Computed values

rev-vdW-DF2 gives the reaction SiF2N(CH3)2* → SiFN(CH3)2* + F* on Si/Ti-terminated Ti5Si3(0001) (remark: not checked against measurements; the program warned about an electronic state) an energy of reaction with all species adsorbed separately of -0.95 eV.
CCSD(T)//ωB97X-D3(BJ) gives the gas-phase dissociative ionization e⁻ + ZrCpF2 → ZrCpF + F⁺ + 2 e⁻ (remark: not checked against measurements) a minimum energy thermochemically required for the reaction at 0 K of 24.05 eV.
ωB97M-V/SMD//B3LYP-D4 predicts that the cleavage of the Si-N bond in Si(NH₂)₂(OH)-NHSiH₃ (a Si3N4 model cluster) by aqueous F⁻ (microsolvated with 1 extra H2O, 1 mol·L⁻¹ etchant, associative (via adduct)) (remark: this method missed its lab check; with so few waters the barrier may be far off; ωB97M-V's Si-N barriers are far below those from measured etch rates) has a maximum Gibbs energy rise from the reactants or any minimum to a later transition state at 25 °C of 47.4 kJ/mol, a log₁₀(k_TST/s⁻¹) per bond (25 °C, [etchant] = 1 M) of 4.5 and an Eyring log(k2/M⁻¹ s⁻¹) per bond at 25 °C and infinite dilution of 4.7.
hybrid DFT (HSE06) gives substitutional Au complexed with substitutional S in diamond cubic Si (Fd3̄m) (charge 0, spin 1/2, about Cs symmetry, nucleus: Si with 4 Si at 2.35 to 2.36 Å, 5.86 Å from the atom with the most spin, mean of 2 alike) a spin density integrated over the atom's Voronoi cell of 0.014 electrons, a s-projected spin magnetization within the atom's PAW sphere of 0.001 electrons and a p-orbital spin population in the atom's PAW sphere of 0.005 electrons.
DFT (r2SCAN) gives an O atom (bonded to 1 Ga and 3 Zn; to 1 Ga and 2 Zn without the defect; 3.97 Å from the defect) at interstitial H (charge +1; as a hydroxyl; nearest metals Ga at 2.3 Å, Ga at 2.6 Å, Ga at 2.7 Å, Ga at 3.1 Å and Ga at 3.3 Å) in gallium zinc oxide (amorphous, 2 Ga per 1 Zn) (remark: not checked against measurements; a learned potential made the glass; includes a lasting rearrangement of the glass; without the cell's charged background, about 0.2 eV higher per unit of positive charge; with the core hole its sign may differ) an initial-state ΔBE(O 1s) vs. the O mean in the defect-free film of 0.09 eV and an initial-state oxygen 1s core-electron binding energy minus that of the same atom without the defect of 0.62 eV.
ωB97M-V//ωB97X-D3(BJ) predicts that the gas-phase oxidative addition of CH₄ to Ru(PF₃)₄ to form RuH(CH₃)(PF₃)₄ (remark: this method missed its lab check on transition metals' reaction enthalpies) has a reaction enthalpy ΔHr (298 K) of -82.9 kJ/mol, a ΔG_rxn (100 °C, 1 bar) of -24.7 kJ/mol, a ΔG_rxn (200 °C, 1 bar) of -9.3 kJ/mol, a ΔG_rxn (300 °C, 1 bar) of 5.8 kJ/mol and a ΔG_rxn (400 °C, 1 bar) of 20.7 kJ/mol.
r²SCAN+rVV10 predicts that the short-circuited W(110)/Pca2_1-ZrO₂(001)/W(110) heterostructure (8 cation planes thick, bcc W strained to fit the film, abrupt single-domain model, polarization counted from cubic fluorite, with 1/2 O removed and 1/2 N added for each outermost cation at its top interface, polarized toward the top interface, at the interface that the polarization points toward) (remark: not checked against measurements) has a maximum height of the film's O atoms above its outermost cation plane of 0.46 Å.
HISS gives a Ge dangling bond (backed by two Si and one Ge) with P in place of the Ge near the interface of SiO2 on relaxed Si0.5Ge0.5(001) (d_int = 0.5 Å (in Si₀.₅Ge₀.₅, from interface #2)) (remark: one site in one model; shallow levels aren't counted) a charge state stable throughout the band gap of Si₀.₅Ge₀.₅ of 0.00 e.
r²SCAN+rVV10 predicts that wurtzite GaN with Fe on 16.7% of the cation sites (stress-free, one quasi-random Ga40Fe8N48 cell) (remark: an electronic state is unsure) has a volume per cation of 22.78 Å3, a c/a of 1.626, a u_avg (wurtzite internal parameter) of 0.3770 and a net spin moment per supercell from a spin-parallel start of 40 Bohr magnetons.
PBE0-D3(BJ)/SMD//B3LYP-D4 gives the aqueous reaction NH2OH + H16OSi10 (SMILES O[SiH]1[SiH]2[SiH2][SiH]3[SiH2][SiH]([SiH2]2)[SiH2][SiH]1[SiH2]3) → H17NO2Si10 (SMILES NO[Si]1(O)[SiH]2[SiH2][SiH]3[SiH2][SiH]([SiH2]2)[SiH2][SiH]1[SiH2]3) + H2 (purely implicit solvation in pure water, undissociated molecules at 1 M) (remark: checked against only a few measurements) a G(products) − G(reactants) at 25 °C of -56.1 kJ/mol.
HSE06 on r²SCAN geometries gives a single Cd impurity in porous organosilicate glass (SiCOH) with methyl groups numbering two-thirds of the Si atoms (charge +1, Fermi level at the gap centre, ⟨lowest-energy site⟩ averaged over the simulation cells) (remark: not checked against measurements; the glass is a bond-switching model) an insertion energy relative to an isolated Cd atom of 1.07 eV.
CCSD(T)//ωB97X-D3(BJ) gives the gas-phase dissociative electron attachment e⁻ + Si(NH2)(OMe)3 → Si(NH2)(OMe)2⁻ + OCH3 (remark: not checked against measurements) a minimum energy thermochemically required for the reaction at 0 K of 4.14 eV.
rev-vdW-DF2 gives the reaction Al(C2H5)2Cl* → Al(C2H5)Cl* + C2H5* on Al-terminated NiAl(100) (remark: this method puts whole depositions too far uphill) an energy of reaction with all species adsorbed separately of -0.53 eV.
collision-limit rate theory on PBE0-D3(BJ)//ωB97X-D3(BJ) predicts that the exchange reaction TiH₂F₂(g) + AlH₃(g) → TiH₃F(g) + AlH₂F(g) (remark: not checked against measurements; no saddle was found, and the real rate may be far lower; the pair may be trapped as a complex) has a decadic logarithm of an upper limit on the reaction rate constant in cm³ per molecule per second at 100 °C in the high-pressure limit of -15.9, a decadic logarithm of an upper limit on the reaction rate constant in cm³ per molecule per second at 200 °C in the high-pressure limit of -14.4, a decadic logarithm of an upper limit on the reaction rate constant in cm³ per molecule per second at 300 °C in the high-pressure limit of -13.4 and a decadic logarithm of an upper limit on the reaction rate constant in cm³ per molecule per second at 400 °C in the high-pressure limit of -12.7.
DFT (r2SCAN) predicts that a Ga atom (neighbours O at 1.84, 1.90, 1.93 and 1.98 Å; H at 1.89 Å; nearest metal Zn at 2.89 Å; 1.89 Å from the defect) at an O vacancy holding one H (charge 0; as H on metal; the missing O was bonded to 2 In and 1 Ga; nearest metals Ga at 1.6 Å, In at 1.7 Å, Ga at 3.3 Å, In at 3.4 Å and Zn at 3.5 Å) in amorphous phase of In-Ga-Zn-O with 2:1:2 cation stoichiometry (remark: a learned potential made the glass; it may ionize in a larger cell; this form is never the stable one in HSE06) has a s-projected atomic spin population (PAW sphere) of 0.002 electrons, a p-orbital spin population in the atom's PAW sphere of 0.006 electrons and a net spin of d character in the atom's projector augmented-wave sphere of 0.004 electrons.
r²SCAN+rVV10 predicts that the reaction La-O + HCl → La-Cl + H-O of one molecule with one La-O bond in amorphous La2Hf2O7 (at one 2.55 Å bond picked as typical, with the attacked La bonded to 8 O, and the leaving O to 1 Hf and 3 La at angles of 101°, 111° and 115° to the bond, before the molecule comes) (remark: a learned potential made the glass) has an atoms-in-molecules (AIM) charge on the La undergoing attack of 2.16 e and a net atomic charge of the leaving O from Bader analysis of -1.36 e.